Calculated properties

Q: What does LAK with a full core hole on r²SCAN geometries give for an O atom (neighbours Ga at 1.83 Å (which has 4 O), Ga at 1.86 Å (4 O), Zn at 2.03 Å (4 O)) in Ga-Zn-O in the amorphous phase (Ga:Zn at. ratio 1:1) (non-defective cell, melt-quench realization 6, spectrum broadened by 1 eV, photon energies calibrated using the experimental ZnO peak) (remark: such values missed their lab check; a learned potential made the glass)?
A: The O K-edge XANES peak energy (peak 5 of 5) is 547.4 eV.

Task: estimate the LAK with a full core hole on r²SCAN geometries result for an O atom (neighbours Zn at 1.94 Å (which has 4 O), Zn at 2.06 Å (4 O), In at 2.15 Å (5 O), In at 2.21 Å (5 O)) in amorphous multicomponent oxide with In, Ga and Zn cations in a mole ratio of 4:2:3 (non-defective cell, melt-quench realization 5, spectrum broadened by 1 eV, photon energies calibrated using the experimental ZnO peak) (remark: such values missed their lab check; a learned potential made the glass).
Answer: O K-edge XANES peak energy (peak 5 of 5) 546.3 eV

Q: What does LAK with a full core hole on r²SCAN geometries give for an O atom (neighbours In at 2.07 Å (which has 5 O), In at 2.10 Å (6 O), In at 2.10 Å (5 O)) in amorphous multicomponent oxide with In, Ga and Zn cations in a mole ratio of 3:1:1 (non-defective cell, melt-quench realization 5, spectrum broadened by 1 eV, photon energies calibrated using the experimental ZnO peak) (remark: such values missed their lab check; a learned potential made the glass)?
A: The O K-edge XANES peak energy (peak 5 of 5) is 545.7 eV.

Task: estimate the LAK with a full core hole on r²SCAN geometries result for an O atom (neighbours Zn at 1.88 Å (which has 5 O), Zn at 1.90 Å (4 O), In at 2.05 Å (5 O)) in amorphous In-Zn oxide (In:Zn = 2:1) (defect-free, quenched sample 8, 1 eV broadening, energy scale calibrated to ZnO's measured peak) (remark: such values missed their lab check; a learned potential made the glass).
Answer: O K-edge XANES peak energy (peak 5 of 5) 546.4 eV